At the PW91+U level, NaFeSn2O6 (space group C2/c, monoclinic) (no spin) (remark: doubtful: it includes the strain energy of another functional's geometry) shows an energy relative to the ferromagnetically initialized state of 2429 meV per Fe atom.

At the PW91 level, RbFe2Bi2 (space group I4/mmm) (no spin) (remark: doubtful: it includes the strain energy of another functional's geometry) shows an energy relative to the ferromagnetically initialized state of 478.4 meV per Fe atom.

At the DFT-PBE level, Na2FeCdAs2 (space group P-4m2, tetragonal) (spins alternating (100) planes) (remark: doubtful: it includes the strain energy of another functional's geometry) shows an energy relative to the ferromagnetically initialized state of -0.70 meV per Fe atom.

According to WC, CuAl2-type iron distannide (spins alternating (100) planes) (remark: doubtful: it includes the strain energy of another functional's geometry) has an energy relative to the ferromagnetically initialized state of -33.77 meV per Fe atom.

According to WC, rhombohedral lanthanum iron oxide (no spin) (remark: doubtful: it includes the strain energy of another functional's geometry) has an energy relative to the ferromagnetically initialized state of 563.5 meV per Fe atom.

According to PW91, Fe2PtPd (space group P4/mmm, tetragonal) (no spin) (remark: doubtful: it includes the strain energy of another functional's geometry) has an energy relative to the ferromagnetically initialized state of 765.4 meV per Fe atom.

According to DFT-PBE, Sc2FeO3S (space group P-6m2, hexagonal) (spins alternating (10-10) planes) (remark: doubtful: it includes the strain energy of another functional's geometry) has an energy relative to the ferromagnetically initialized state of -227.1 meV per Fe atom.

At the DFT-r2SCAN level, β-iron monoboride (space group Pnma, orthorhombic) (no spin) (remark: doubtful: it includes the strain energy of another functional's geometry) shows an energy relative to the ferromagnetically initialized state of 336.9 meV per Fe atom.

According to DFT-PBE, kagome iron monogermanide (no spin) (remark: doubtful: it includes the strain energy of another functional's geometry) has an energy relative to the ferromagnetically initialized state of 224.6 meV per Fe atom.

According to DFT-r2SCAN, SnFeGe (space group Ima2, orthorhombic) (spins alternating (001) planes) (remark: doubtful: it includes the strain energy of another functional's geometry) has an energy relative to the ferromagnetically initialized state of -67.08 meV per Fe atom.

At the WC level, NaFeO2 (space group R-3m) (no spin) (remark: doubtful: it includes the strain energy of another functional's geometry) shows an energy relative to the ferromagnetically initialized state of 197.5 meV per Fe atom.

At the DFT-PBE level, cubic strontium ferrate(IV) (no spin) shows an energy relative to the ferromagnetically initialized state of 1033 meV per Fe atom.

According to DFT-r2SCAN, NaLiFe2F6 (space group Amm2, orthorhombic) (no spin) (remark: doubtful: it includes the strain energy of another functional's geometry) has an energy relative to the ferromagnetically initialized state of 1497 meV per Fe atom.

At the PBE+U level, BiPFe2O6 (space group R3m, rhombohedral) (no spin) (remark: doubtful: it includes the strain energy of another functional's geometry) shows an energy relative to the ferromagnetically initialized state of 2438 meV per Fe atom.

At the PBE+U level, SbFeO3 (space group R3c, rhombohedral) (no spin) (remark: doubtful: it includes the strain energy of another functional's geometry) shows an energy relative to the ferromagnetically initialized state of 1432 meV per Fe atom.

At the DFT (LDA) level, Fe3Sn (space group P63/mmc) (spins alternating (0001) planes) (remark: doubtful: it includes the strain energy of another functional's geometry) shows an energy relative to the ferromagnetically initialized state of 147.9 meV per Fe atom.

According to DFT-r2SCAN, BiFeO3 (bismuth iron oxide) (space group R3c, rhombohedral) (spins alternating (0001) planes) (remark: doubtful: it includes the strain energy of another functional's geometry) has an energy relative to the ferromagnetically initialized state of -622.4 meV per Fe atom.

According to BLYP, FePd2Pt (space group Fmmm) (spins alternating (001) planes) (remark: doubtful: it includes the strain energy of another functional's geometry) has an energy relative to the ferromagnetically initialized state of 23.09 meV per Fe atom.

According to DFT-PBEsol, antiperovskite Fe3GaN (space group Pm-3m) (no spin) (remark: doubtful: it includes the strain energy of another functional's geometry) has an energy relative to the ferromagnetically initialized state of -30.23 meV per Fe atom.

According to DFT (LDA), LaFe2 (space group Fd-3m, cubic) (no spin) (remark: doubtful: it includes the strain energy of another functional's geometry) has an energy relative to the ferromagnetically initialized state of 124.9 meV per Fe atom.

According to DFT-PBE, HfFe6Ge6 (space group P6/mmm, hexagonal) (spins alternating (0001) planes) (remark: doubtful: it includes the strain energy of another functional's geometry) has an energy relative to the ferromagnetically initialized state of -28.21 meV per Fe atom.

According to PW91, NaFeF3 (space group Cmcm) (spins alternating (001) planes) (remark: doubtful: it includes the strain energy of another functional's geometry) has an energy relative to the ferromagnetically initialized state of -17.53 meV per Fe atom.

According to rSCAN, calcite-type iron(III) borate (no spin) (remark: doubtful: it includes the strain energy of another functional's geometry) has an energy relative to the ferromagnetically initialized state of 1114 meV per Fe atom.

According to PW91, γ′-Fe4N (space group Pm-3m) (spins alternating (111) planes) (remark: doubtful: it includes the strain energy of another functional's geometry) has an energy relative to the ferromagnetically initialized state of 139.6 meV per Fe atom.